Simulation summary

formula  space group  case  method  remark  average DOS within approximately ±0.2 eV of the Fermi level [states/eV per atom]
Mg3RhAg2  -  (101) film, thickness ≈ 9 Å, indices referred to the ordered cell, Zn substituted for the outermost Ag  HSE06 hybrid DFT  doubtful  0.269
Zr2NbIn (110) surface  P4/mmm  5.0 Å thick film  HSE06 hybrid DFT  -  0.924
Ni2Se3S  C2/m  sheet, 1 layer  DFT-LDA  -  0.282
RhPd  P-3m1  (10-10) surface, 9.4 Å film  r²SCAN+SOC  -  1.676
PtGe2  -  (110) film, about 11 Å thick, with Ir for the outermost Pt  rev-vdW-DF2  -  0.458
Cr4Al (110) surface  I4/m  18.1 Å thick film  DFT (PBEsol)  -  0.650
TiRuSi (100) surface  Pnma  6.0 Å thick film  DFT (PBEsol)  -  0.730
SrMg2Pt  R3m  (11-20) surface, 13.8 Å film  vdW-DF3-opt1  doubtful  0.544